Simulation summary

According to DFT-r2SCAN, a Zn atom (bonded to 4 O; 3.62 Å from the defect) at an O vacancy (charge +2; the missing O was bonded to 2 Ga and 1 Zn; nearest metals Ga at 1.6 Å, Zn at 1.9 Å, Zn at 2.5 Å, Ga at 2.8 Å and Zn at 3.1 Å) in InGaZnO₄ in the amorphous state (remark: not checked against measurements; a learned potential made the glass; includes a lasting rearrangement of the glass; without the cell's charged background, about 0.2 eV higher per unit of positive charge; with the core hole its sign may differ) has an initial-state Zn 1s core-level binding energy shift relative to the Zn average in the defect-free film of 0.23 eV and an initial-state Zn 1s core-level shift (CLS) from the same atom's binding energy in the pristine structure of 0.07 eV. According to DFT-r2SCAN, a Zn atom (neighbours O at 1.92, 1.96 and 1.98 Å; H at 1.76 Å; nearest metal Ga at 2.96 Å; 1.76 Å from the defect) at interstitial H (charge -1; as H on metal; nearest metals Zn at 1.8 Å, In at 1.8 Å, Ga at 2.6 Å, Zn at 2.9 Å and Zn at 3.0 Å) in a-InGaZnO (In:Ga:Zn = 1:3:2) (remark: not checked against measurements; a learned potential made the glass; usually not the lowest form at this charge; without the cell's charged background, about 0.2 eV higher per unit of positive charge; with the core hole its sign may differ) has an initial-state Zn 1s core-level binding energy shift relative to the Zn average in the defect-free film of 0.19 eV and an initial-state Zn 1s core-level shift (CLS) from the same atom's binding energy in the pristine structure of 0.41 eV. At the DFT-r2SCAN level, a Zn atom (bonded to 4 O; 3.81 Å from the defect) at interstitial H (charge -1; as H on metal; nearest metals Ga at 1.6 Å, In at 2.2 Å, Zn at 2.5 Å, In at 3.4 Å and Ga at 3.5 Å) in a-InGaZnO (In:Ga:Zn = 1:1:4) (remark: not checked against measurements; a learned potential made the glass; usually not the lowest form at this charge; includes a lasting rearrangement of the glass; without the cell's charged background, about 0.2 eV higher per unit of positive charge; with the core hole its sign may differ) shows an initial-state Zn 1s core-level binding energy shift relative to the Zn average in the defect-free film of -0.20 eV and an initial-state Zn 1s core-level shift (CLS) from the same atom's binding energy in the pristine structure of -0.04 eV. According to DFT-r2SCAN, a Zn atom (bonded to 4 O; 3.28 Å from the defect) at an O vacancy (charge 0; the missing O was bonded to 2 In and 2 Zn; nearest metals Zn at 1.7 Å, In at 2.2 Å, In at 2.6 Å, Zn at 3.0 Å and Ga at 3.1 Å) in a-InGaZnO (In:Ga:Zn = 1:1:2) (remark: not checked against measurements; a learned potential made the glass; with the core hole its sign may differ) has an initial-state Zn 1s core-level binding energy shift relative to the Zn average in the defect-free film of 0.46 eV and an initial-state Zn 1s core-level shift (CLS) from the same atom's binding energy in the pristine structure of 0.41 eV. According to DFT-r2SCAN, a Zn atom (bonded to 4 O; 2.41 Å from the defect) at an O vacancy holding one H (charge +1; as H on metal; the missing O was bonded to 2 In and 2 Zn; nearest metals Zn at 1.9 Å, In at 2.0 Å, In at 2.2 Å, Zn at 2.4 Å and Zn at 3.0 Å) in a-InGaZnO (In:Ga:Zn = 5:1:6) (remark: not checked against measurements; a learned potential made the glass; without the cell's charged background, about 0.2 eV higher per unit of positive charge; with the core hole its sign may differ) has an initial-state Zn 1s core-level binding energy shift relative to the Zn average in the defect-free film of 0.51 eV and an initial-state Zn 1s core-level shift (CLS) from the same atom's binding energy in the pristine structure of 0.44 eV. According to DFT-r2SCAN, a Zn atom (bonded to 4 O; 3.17 Å from the defect) at interstitial H (charge +1; as a hydroxyl; nearest metals Ga at 2.3 Å, Ga at 2.5 Å, Zn at 2.6 Å, In at 2.7 Å and Zn at 3.2 Å) in a-InGaZnO (In:Ga:Zn = 2:2:1) (remark: not checked against measurements; a learned potential made the glass; without the cell's charged background, about 0.2 eV higher per unit of positive charge; with the core hole its sign may differ) has an initial-state Zn 1s core-level binding energy shift relative to the Zn average in the defect-free film of 0.19 eV and an initial-state Zn 1s core-level shift (CLS) from the same atom's binding energy in the pristine structure of 0.14 eV. At the DFT-r2SCAN level, a Zn atom (bonded to 4 O; to 5 O without the defect; 3.60 Å from the defect) at interstitial H (charge -1; as a hydroxyl; nearest metals Zn at 2.4 Å, Zn at 2.7 Å, In at 2.7 Å, In at 2.7 Å and In at 2.8 Å) in a-InGaZnO (In:Ga:Zn = 1:3:6) (remark: not checked against measurements; a learned potential made the glass; metals trap two of the electrons, and in HSE06 such forms are almost never as stable as charge +1; includes a lasting rearrangement of the glass; without the cell's charged background, about 0.2 eV higher per unit of positive charge; with the core hole its sign may differ) shows an initial-state Zn 1s core-level binding energy shift relative to the Zn average in the defect-free film of 0.24 eV and an initial-state Zn 1s core-level shift (CLS) from the same atom's binding energy in the pristine structure of 0.65 eV. At the DFT-r2SCAN level, a Zn atom (bonded to 5 O; to 4 O without the defect; 2.59 Å from the defect) at interstitial H (charge -1; as a hydroxyl; nearest metals Zn at 2.6 Å, Ga at 2.6 Å, In at 2.8 Å, Ga at 2.9 Å and Zn at 3.3 Å) in a-InGaZnO (In:Ga:Zn = 3:2:1) (remark: not checked against measurements; a learned potential made the glass; metals trap two of the electrons, and in HSE06 such forms are almost never as stable as charge +1; includes a lasting rearrangement of the glass; without the cell's charged background, about 0.2 eV higher per unit of positive charge; with the core hole its sign may differ) shows an initial-state Zn 1s core-level binding energy shift relative to the Zn average in the defect-free film of -0.11 eV and an initial-state Zn 1s core-level shift (CLS) from the same atom's binding energy in the pristine structure of -0.20 eV. According to DFT-r2SCAN, a Zn atom (neighbours O at 1.87, 1.95 and 2.02 Å; H at 1.64 Å; nearest metal Zn at 2.75 Å; 1.64 Å from the defect) at an O vacancy holding one H (charge +1; as H on metal; the missing O was bonded to 4 Zn; nearest metals Zn at 1.7 Å, Zn at 2.0 Å, Zn at 2.4 Å, Zn at 2.6 Å and Zn at 3.4 Å) in non-crystalline In-Zn oxide of metal composition In:Zn = 1:3 (remark: not checked against measurements; a learned potential made the glass; includes a lasting rearrangement of the glass; without the cell's charged background, about 0.2 eV higher per unit of positive charge; with the core hole its sign may differ) has an initial-state Zn 1s core-level binding energy shift relative to the Zn average in the defect-free film of 0.60 eV and an initial-state Zn 1s core-level shift (CLS) from the same atom's binding energy in the pristine structure of 0.98 eV. According to DFT-r2SCAN, a Zn atom (bonded to 4 O; 3.11 Å from the defect) at an O vacancy (charge +2; the missing O was bonded to 1 In, 2 Ga and 1 Zn; nearest metals In at 2.2 Å, Ga at 2.2 Å, Ga at 2.4 Å, Zn at 3.1 Å and Ga at 3.2 Å) in amorphous In-Ga-Zn oxide (In:Ga:Zn = 4:2:3) (remark: not checked against measurements; a learned potential made the glass; the structure isn't a minimum in HSE06; without the cell's charged background, about 0.2 eV higher per unit of positive charge; with the core hole its sign may differ) has an initial-state Zn 1s core-level binding energy shift relative to the Zn average in the defect-free film of -0.31 eV and an initial-state Zn 1s core-level shift (CLS) from the same atom's binding energy in the pristine structure of -0.27 eV. According to DFT-r2SCAN, a Zn atom (bonded to 5 O; 3.82 Å from the defect) at an O vacancy holding two H (charge +2; as one H on metal and a hydroxyl; the missing O was bonded to 3 In and 1 Ga; nearest metals Ga at 1.8 Å, In at 2.3 Å, In at 2.3 Å, In at 2.3 Å and In at 3.5 Å) in a-InGaZnO (In:Ga:Zn = 5:1:3) (remark: not checked against measurements; a learned potential made the glass; without the cell's charged background, about 0.2 eV higher per unit of positive charge; with the core hole its sign may differ) has an initial-state Zn 1s core-level binding energy shift relative to the Zn average in the defect-free film of -0.02 eV and an initial-state Zn 1s core-level shift (CLS) from the same atom's binding energy in the pristine structure of 0.10 eV. At the DFT-r2SCAN level, a Zn atom (bonded to 4 O; to 5 O without the defect; 2.27 Å from the defect) at an O vacancy holding one H (charge +1; as H on metal; the missing O was bonded to 4 Zn; nearest metals Zn at 1.8 Å, Zn at 1.8 Å, Zn at 2.4 Å, Zn at 2.9 Å and Zn at 3.1 Å) in non-crystalline In-Zn oxide of metal composition In:Zn = 1:5 (remark: not checked against measurements; a learned potential made the glass; without the cell's charged background, about 0.2 eV higher per unit of positive charge; with the core hole its sign may differ) shows an initial-state Zn 1s core-level binding energy shift relative to the Zn average in the defect-free film of 0.12 eV and an initial-state Zn 1s core-level shift (CLS) from the same atom's binding energy in the pristine structure of 0.34 eV. At the DFT-r2SCAN level, a Zn atom (bonded to 3 O; to 4 O without the defect; 2.79 Å from the defect) at an O vacancy holding two H (charge 0; as two H on metals; the missing O was bonded to 4 Zn; nearest metals Zn at 1.7 Å, Zn at 1.8 Å, Zn at 2.8 Å, Zn at 2.9 Å and Zn at 3.7 Å) in amorphous Ga-Zn oxide (Ga:Zn = 1:5) (remark: not checked against measurements; a learned potential made the glass; with the core hole its sign may differ) shows an initial-state Zn 1s core-level binding energy shift relative to the Zn average in the defect-free film of 0.86 eV and an initial-state Zn 1s core-level shift (CLS) from the same atom's binding energy in the pristine structure of 0.63 eV. According to DFT-r2SCAN, a Zn atom (bonded to 4 O; 3.92 Å from the defect) at an O vacancy holding two H (charge 0; as two H on metals; the missing O was bonded to 2 Ga and 1 Zn; nearest metals Ga at 1.8 Å, Zn at 2.0 Å, Zn at 2.5 Å, Zn at 2.6 Å and Zn at 3.5 Å) in non-crystalline Ga-Zn oxide of metal composition Ga:Zn = 1:2 (remark: not checked against measurements; a learned potential made the glass; includes a lasting rearrangement of the glass; with the core hole its sign may differ) has an initial-state Zn 1s core-level binding energy shift relative to the Zn average in the defect-free film of -0.09 eV and an initial-state Zn 1s core-level shift (CLS) from the same atom's binding energy in the pristine structure of 0.06 eV. At the DFT-r2SCAN level, a Zn atom (bonded to 4 O; 3.25 Å from the defect) at an O vacancy holding one H (charge -1; as H on metal; the missing O was bonded to 2 In, 1 Ga and 1 Zn; nearest metals Ga at 1.9 Å, Zn at 1.9 Å, In at 2.1 Å, In at 2.3 Å and In at 3.7 Å) in a-InGaZnO (In:Ga:Zn = 3:1:2) (remark: not checked against measurements; a learned potential made the glass; metals trap two of the electrons, and in HSE06 such forms are almost never as stable as charge +1; without the cell's charged background, about 0.2 eV higher per unit of positive charge; with the core hole its sign may differ) shows an initial-state Zn 1s core-level binding energy shift relative to the Zn average in the defect-free film of 0.03 eV and an initial-state Zn 1s core-level shift (CLS) from the same atom's binding energy in the pristine structure of 0.14 eV. At the DFT-r2SCAN level, a Zn atom (bonded to 3 O; to 4 O without the defect; 2.25 Å from the defect) at an O vacancy (charge 0; the missing O was bonded to 2 Ga and 1 Zn; nearest metals Ga at 1.5 Å, Ga at 1.7 Å, Zn at 2.2 Å, Ga at 3.2 Å and Ga at 3.3 Å) in amorphous Ga-Zn oxide (Ga:Zn = 2:1) (remark: not checked against measurements; a learned potential made the glass; with the core hole its sign may differ) shows an initial-state Zn 1s core-level binding energy shift relative to the Zn average in the defect-free film of 0.63 eV and an initial-state Zn 1s core-level shift (CLS) from the same atom's binding energy in the pristine structure of 0.86 eV. According to DFT-r2SCAN, a Zn atom (bonded to 3 O; to 4 O without the defect; 2.56 Å from the defect) at an O vacancy (charge 0; the missing O was bonded to 2 In and 2 Zn; nearest metals In at 1.7 Å, Zn at 2.2 Å, In at 2.4 Å, Zn at 2.6 Å and Zn at 3.3 Å) in non-crystalline In-Zn oxide of metal composition In:Zn = 2:1 (remark: not checked against measurements; a learned potential made the glass; with the core hole its sign may differ) has an initial-state Zn 1s core-level binding energy shift relative to the Zn average in the defect-free film of 0.69 eV and an initial-state Zn 1s core-level shift (CLS) from the same atom's binding energy in the pristine structure of 0.78 eV. At the DFT-r2SCAN level, a Zn atom (bonded to 4 O; 3.03 Å from the defect) at an O vacancy holding two H (charge 0; as two H on metals; the missing O was bonded to 1 In, 1 Ga and 2 Zn; nearest metals Zn at 2.0 Å, Zn at 2.0 Å, Ga at 2.5 Å, In at 2.8 Å and Zn at 3.1 Å) in a-InGaZnO (In:Ga:Zn = 2:1:2) (remark: not checked against measurements; a learned potential made the glass; includes a lasting rearrangement of the glass; with the core hole its sign may differ) shows an initial-state Zn 1s core-level binding energy shift relative to the Zn average in the defect-free film of -0.26 eV and an initial-state Zn 1s core-level shift (CLS) from the same atom's binding energy in the pristine structure of -0.12 eV.